We ran r2SCAN on Mg substituting for Ag in AgC2N3 (space group Pnma) (1 in 8) and found that its ΔE_sub is -2.14 eV.